Compound  Symmetry  Method  Result
C6H18I2N2  P21/c  r²SCAN+rVV10 shifted to the HSE06 gap  refractive index at 589 nm (along b) 1.72; refractive index at 589 nm (at 39° from a) 1.74; refractive index at 589 nm (at 40° from c) 1.76
RhI3 (rhodium(III) iodide)  C2/m  r²SCAN shifted to the HSE06 gap + spin-orbit coupling  refractive index at 589 nm (nearly perpendicular to the ab plane) 3.66; refractive index at 589 nm (at 3° from a) 4.02; refractive index at 589 nm (along b) 4.07
La2WTe6O18  P3c1  r²SCAN+rVV10 shifted to the HSE06 gap  refractive index at 589 nm (across c) 2.25; refractive index at 589 nm (along c) 2.17
BaBeTiO4  Cm  r²SCAN shifted to the HSE06 gap  refractive index at 589 nm (along c) 1.83; refractive index at 589 nm (along b) 1.84; refractive index at 589 nm (perpendicular to the bc plane) 1.86
K2SiO2S  P-1  r²SCAN shifted to the HSE06 gap  refractive index at 589 nm (at 32° from a) 1.67; refractive index at 589 nm (at 8° from c) 1.68; refractive index at 589 nm (at 47° from b) 1.78
CdLiKS2  C2/m  r²SCAN+rVV10 shifted to the HSE06 gap  refractive index at 589 nm (at 27° from c) 2.04; refractive index at 589 nm (at 36° from a) 2.14; refractive index at 589 nm (along b) 2.14
PdFe2TlBr8  Cm  r²SCAN+U+rVV10 shifted to the HSE06 gap  refractive index at 589 nm (nearly perpendicular to the bc plane) 2.48; refractive index at 589 nm (at 4° from c) 2.69; refractive index at 589 nm (along b) 2.77
Ca4NaF10  C2/m  r²SCAN shifted to the HSE06 gap  refractive index at 589 nm (along b) 1.44; refractive index at 589 nm (at 43° from c) 1.45; refractive index at 589 nm (at 38° from a) 2.07
TlIrCl6  R-3m  r²SCAN+rVV10 shifted to the HSE06 gap  refractive index at 589 nm (across c) 2.03; refractive index at 589 nm (along c) 3.95
C16H13Cl2FN2OS  P-1  r²SCAN+rVV10 shifted to the HSE06 gap  refractive index at 589 nm (at 19° from a) 1.67; refractive index at 589 nm (at 36° from b) 1.86; refractive index at 589 nm (at 36° from c) 2.22
Pm2Cl3  C2/m  r²SCAN+rVV10 shifted to the HSE06 gap  refractive index at 589 nm (along b) 2.03; refractive index at 589 nm (at 15° from a) 1.97; refractive index at 589 nm (at 42° from c) 2.69
HoCa2SbO6  R3  r²SCAN shifted to the HSE06 gap  refractive index at 589 nm (across c) 1.89; refractive index at 589 nm (along c) 1.87